Calculations on an indium-on-phosphorus antisite defect (In_P) in indium(III) phosphide (InP) (charge +3, spin 1/2, about Cs symmetry, nucleus: In with 3 In at 2.87 to 3.06 Å and 2 P at 3.00 to 3.30 Å, part of the defect and with the most spin) with HSE06 hybrid DFT (remark: this charge is never the stable one; the isotropic part lacks core polarization) yield an A_iso(¹¹⁵In) of -452 MHz and a b(¹¹⁵In) (A∥ = a + 2b) of 145 MHz.
With HSE06 hybrid DFT, we obtain for the gallium–nitrogen complex (Ga_In–N_O) in bixbyite indium sesquioxide (charge +2, spin 1/2, on the In site with 6 O at a mean 2.19 Å, about C1 symmetry, nucleus: In with 5 O at 2.10 to 2.17 Å, 3.04 Å from the atom with the most spin) (remark: the isotropic part lacks core polarization) an A_iso(¹¹⁵In) of -23.0 MHz and a b(¹¹⁵In) (A∥ = a + 2b) of 3.80 MHz.